Simulation summary

- Rh single atom + V_Te(top) + V_Te(bottom), same column, in free-standing 1H-MoTe2 monolayer: r²SCAN+rVV10 (remark: not checked against measurements; a trap on the path costs more to leave; leaving the opening costs more) trans-sheet penetration energy barrier measured from the as-landed position 0.18 eV
- Si(110), with one H on each top Si atom, etch step (*Si)(*SiH)2SiF + HF(g) + HF(g) → (*Si)(*SiH)SiF2 + *SiH2 + HF(g) (HF breaking the Si-Si chain bond, with a second HF as the proton's relay), 1.25 nm² cell: r²SCAN+rVV10 d(Si–F) of the new bond in the product 1.62 Å, d(Si–H) of the new bond in the product 1.50 Å
- P21/c monoclinic phase of HfO2 with N dopants at 9.38% of anion sites and charge-neutralizing O vacancies at 4.69% of sites, fully relaxed Hf32O55N6 supercell: DFT (PBEsol) (remark: not checked against measurements) energy referenced to the polar Pca21 structure -53.3 meV per formula unit
- gas-phase reaction HfCpCl3 + Si(OOH)(OSiH3)3 → Hf(OOSi(OSiH3)3)Cl3 + CpH, second reactant: a molecular model of a hydroperoxide; surface modeled: silica: PBE0-D3(BJ)//ωB97X-D3(BJ) (remark: not checked against measurements; another of the model's groups binds in the highest saddle, which may lie too low; part of the path wasn't followed, so the barrier may be higher) enthalpy of activation at 298 K (singlet pathway, from separated reactants) 38.4 kJ mol⁻¹
- SiClF3_ads → SiClF2_ads + F_ads on silicon-terminated TaSi2(10-12): RPBE//rev-vdW-DF2 (remark: not checked against measurements) reaction energy with each species adsorbed separately -0.10 eV
- the gas-phase dissociation CoCl2(NH2) → CoCl2 + NH2: B2GP-PLYP-D3(BJ)//ωB97X-D3(BJ) (remark: not checked against measurements; an electronic state is unsure) BDE(0 K) 1.01 eV
- fragmentation of gas-phase W(C2H4)(CO)5⁺ to C2H4⁺ and neutral W(CO)5: ωB97M-V//ωB97X-D3(BJ) (remark: not checked against measurements; far from the other functionals) dissociation energy D_0 4.20 eV
- Si0.5Ge0.5(100)-(2×1):H with one H per dimer atom, O atom (bonded to O, and to Si of the surface; one of 2 alike) of intact adsorbed O3, coverage = 0.82/nm2: HSE06 ΔSCF on r²SCAN+rVV10 geometries (remark: not checked against measurements; one random arrangement of the alloy; at best metastable, as a reacted form is lower; a bond of the surface opens; less sure, as electrons probably drifted into a level that the hole pulls down) O 1s XPS chemical shift referenced to the O-bonded O atom of gas-phase O3 -4.64 eV